Simulation summary

DFT (r2SCAN) predicts that Sr2ScAg3Sn4 (P-4m2) has a plasma frequency ωp of 3.71 eV, a Fermi-surface rms average of vF of 6.24 ×10⁵ m/s, a bulk resistivity × electron mean free path of 25.3 ×10⁻¹⁶ Ω m², a ħω_p,min of 0.98 eV, a largest principal value of ωp of 4.49 eV and an electrical resistivity times electron mean free path (ρ·λ) for transport along the best axis of 17.6 ×10⁻¹⁶ Ω m². DFT (r2SCAN) gives Ga6ScY (#123) a plasma frequency ωp of 6.69 eV, a Fermi-surface rms average of vF of 8.57 ×10⁵ m/s, a bulk resistivity × electron mean free path of 10.3 ×10⁻¹⁶ Ω m², a ħω_p,min of 6.66 eV, a largest principal value of ωp of 6.77 eV and an electrical resistivity times electron mean free path (ρ·λ) for transport along the best axis of 10.1 ×10⁻¹⁶ Ω m². DFT (r2SCAN) gives WC-type BRu a plasma frequency ωp of 5.97 eV, a Fermi-surface rms average of vF of 7.37 ×10⁵ m/s, a bulk resistivity × electron mean free path of 10.3 ×10⁻¹⁶ Ω m², a ħω_p,min of 3.78 eV, a largest principal value of ωp of 6.81 eV and an electrical resistivity times electron mean free path (ρ·λ) for transport along the best axis of 8.01 ×10⁻¹⁶ Ω m². DFT (r2SCAN) gives AlCa2Cu4Si3 (#115) a plasma frequency ωp of 5.77 eV, a Fermi-surface rms average of vF of 7.71 ×10⁵ m/s, a bulk resistivity × electron mean free path of 11.7 ×10⁻¹⁶ Ω m², a ħω_p,min of 5.64 eV, a largest principal value of ωp of 5.83 eV and an electrical resistivity times electron mean free path (ρ·λ) for transport along the best axis of 10.9 ×10⁻¹⁶ Ω m². DFT (r2SCAN) gives Hf3Ni2Zn9 (#71) a plasma frequency ωp of 3.92 eV, a Fermi-surface rms average of vF of 4.72 ×10⁵ m/s, a bulk resistivity × electron mean free path of 16.2 ×10⁻¹⁶ Ω m², a ħω_p,min of 3.01 eV, a largest principal value of ωp of 4.44 eV and an electrical resistivity times electron mean free path (ρ·λ) for transport along the best axis of 13.8 ×10⁻¹⁶ Ω m². DFT (r2SCAN) predicts that AlFe2Pd6 (#69) has a plasma frequency ωp of 5.24 eV, a Fermi-surface rms average of vF of 5.70 ×10⁵ m/s, a bulk resistivity × electron mean free path of 13.1 ×10⁻¹⁶ Ω m², a ħω_p,min of 5.01 eV, a largest principal value of ωp of 5.49 eV and an electrical resistivity times electron mean free path (ρ·λ) for transport along the best axis of 11.7 ×10⁻¹⁶ Ω m². DFT (r2SCAN) predicts that cubic perovskite BaNbO3 (#221) has a plasma frequency ωp of 4.69 eV, a Fermi-surface rms average of vF of 6.82 ×10⁵ m/s and a bulk resistivity × electron mean free path of 15.2 ×10⁻¹⁶ Ω m². DFT (r2SCAN) gives CuHfNi (#63) a plasma frequency ωp of 4.83 eV, a Fermi-surface rms average of vF of 5.29 ×10⁵ m/s, a bulk resistivity × electron mean free path of 11.9 ×10⁻¹⁶ Ω m², a ħω_p,min of 4.17 eV, a largest principal value of ωp of 5.54 eV and an electrical resistivity times electron mean free path (ρ·λ) for transport along the best axis of 9.78 ×10⁻¹⁶ Ω m². DFT (r2SCAN) gives GeMg2PtSr (#107) a plasma frequency ωp of 4.51 eV, a Fermi-surface rms average of vF of 6.69 ×10⁵ m/s, a bulk resistivity × electron mean free path of 18.4 ×10⁻¹⁶ Ω m², a ħω_p,min of 3.32 eV, a largest principal value of ωp of 6.24 eV and an electrical resistivity times electron mean free path (ρ·λ) for transport along the best axis of 10.9 ×10⁻¹⁶ Ω m². DFT (r2SCAN) gives AlRuScZr (#99) a plasma frequency ωp of 1.72 eV, a Fermi-surface rms average of vF of 2.80 ×10⁵ m/s, a bulk resistivity × electron mean free path of 51.2 ×10⁻¹⁶ Ω m², a ħω_p,min of 1.68 eV, a largest principal value of ωp of 1.81 eV and an electrical resistivity times electron mean free path (ρ·λ) for transport along the best axis of 46.5 ×10⁻¹⁶ Ω m². DFT (r2SCAN) gives GaSc6Zn3 (#11) a plasma frequency ωp of 1.59 eV, a Fermi-surface rms average of vF of 1.53 ×10⁵ m/s, a bulk resistivity × electron mean free path of 32.9 ×10⁻¹⁶ Ω m², a ħω_p,min of 1.50 eV, a largest principal value of ωp of 1.70 eV and an electrical resistivity times electron mean free path (ρ·λ) for transport along the best axis of 29.7 ×10⁻¹⁶ Ω m². DFT (r2SCAN) predicts that As2Co2Hf7 (#44) has a plasma frequency ωp of 3.04 eV, a Fermi-surface rms average of vF of 3.15 ×10⁵ m/s, a bulk resistivity × electron mean free path of 18.0 ×10⁻¹⁶ Ω m², a ħω_p,min of 1.25 eV, a largest principal value of ωp of 4.89 eV and an electrical resistivity times electron mean free path (ρ·λ) for transport along the best axis of 7.31 ×10⁻¹⁶ Ω m². DFT (r2SCAN) predicts that Au3Ga4InSr2 (#115) has a plasma frequency ωp of 5.16 eV, a Fermi-surface rms average of vF of 7.54 ×10⁵ m/s, a bulk resistivity × electron mean free path of 14.4 ×10⁻¹⁶ Ω m², a ħω_p,min of 4.07 eV, a largest principal value of ωp of 5.62 eV and an electrical resistivity times electron mean free path (ρ·λ) for transport along the best axis of 11.7 ×10⁻¹⁶ Ω m². DFT (r2SCAN) predicts that Ag6GeO4(SO4) (I41/amd) has a plasma frequency ωp of 0.24 eV, a Fermi-surface rms average of vF of 1.38 ×10⁵ m/s, a ħω_p,min of 0.24 eV and a largest principal value of ωp of 0.25 eV. DFT (r2SCAN) gives CuRh2Sn (#123) a plasma frequency ωp of 3.68 eV, a Fermi-surface rms average of vF of 3.97 ×10⁵ m/s, a bulk resistivity × electron mean free path of 16.4 ×10⁻¹⁶ Ω m², a ħω_p,min of 3.52 eV, a largest principal value of ωp of 3.98 eV and an electrical resistivity times electron mean free path (ρ·λ) for transport along the best axis of 15.4 ×10⁻¹⁶ Ω m². DFT (r2SCAN) gives ScZr2Si2 (P4/mbm) a plasma frequency ωp of 2.51 eV, a Fermi-surface rms average of vF of 2.64 ×10⁵ m/s, a bulk resistivity × electron mean free path of 21.8 ×10⁻¹⁶ Ω m², a ħω_p,min of 2.41 eV, a largest principal value of ωp of 2.71 eV and an electrical resistivity times electron mean free path (ρ·λ) for transport along the best axis of 18.9 ×10⁻¹⁶ Ω m².